r2SCAN+rVV10 gives Sc₄SbS₃ (P6₃/mmc) a net magnetic moment μ of 0.00 μ_B/atom.

HSE06 predicts that La₂O₂(O₂) (C2/m) has a net magnetic moment μ of 0.00 μ_B/atom.

r2SCAN+rVV10 gives sudovikovite (PtSe₂) a net magnetic moment μ of 0.00 μ_B/atom.

r2SCAN+rVV10 gives BaCdSbH (P4/nmm) a net magnetic moment μ of 0.00 μ_B/atom.

r2SCAN gives MnP-type PdSi (Pnma) a net magnetic moment μ of 0.00 μ_B/atom.

r2SCAN predicts that Ca₅Ga₂As₆ (Pbam) has a net magnetic moment μ of 0.00 μ_B/atom.

optB86b-vdW gives Sb₄Te₃ (R-3m) a net magnetic moment μ of 0.00 μ_B/atom.

r2SCAN gives Ni₇InAs₂ (I4/mmm) a net magnetic moment μ of 0.00 μ_B/atom.

r2SCAN gives LiNbO3-type ZnTiO₃ (R3c) a net magnetic moment μ of 0.00 μ_B/atom.

r2SCAN gives LaThPb₆ (P4/mmm) a net magnetic moment μ of 0.00 μ_B/atom.

r2SCAN gives LiSc₄Ge₄ (Pnma) a net magnetic moment μ of 0.00 μ_B/atom.

r2SCAN predicts that LaCo₅Ge₃ (Cmcm) (remark: the magnetic order is undecided) has a net magnetic moment μ of 0.00 μ_B/atom.

rev-vdW-DF2 predicts that YZnGe (P6₃/mmc) has a net magnetic moment μ of 0.00 μ_B/atom.

r2SCAN predicts that La₂Fe₂Te₅ (Cmc2₁) has a net magnetic moment μ of 0.00 μ_B/atom.

r2SCAN gives Mg₂TeSe (R3m) a net magnetic moment μ of 0.00 μ_B/atom.

r2SCAN predicts that CaTi(BO₃)₂ (R-3) has a net magnetic moment μ of 0.00 μ_B/atom.

HSE06 gives cubic BaSnO3 (Pm-3m) a net magnetic moment μ of 0.00 μ_B/atom.

r2SCANh gives KSbO₃ (R-3) a net magnetic moment μ of 0.00 μ_B/atom.

r2SCAN predicts that Ba3Ag3Cd8 (Immm) has a net magnetic moment μ of 0.00 μ_B/atom.

r2SCAN+U predicts that KCu₂H₃P₂O₈F₂ (C2/m) (remark: the magnetic order is undecided) has a net magnetic moment μ of 0.00 μ_B/atom.

r2SCAN gives Ba₅Ga₂Bi (I4/mcm) (remark: the magnetic order is undecided) a net magnetic moment μ of 0.28 μ_B/atom.

r2SCAN+rVV10 gives AgCd₂GaTe₄ (Cm) a net magnetic moment μ of 0.00 μ_B/atom.

r2SCAN+rVV10 predicts that Sc₄Bi₃Te (Pmm2) has a net magnetic moment μ of 0.00 μ_B/atom.

r2SCAN+U predicts that Sc₄Cr₂O₉ (P-3c1) has a net magnetic moment μ of 0.00 μ_B/atom.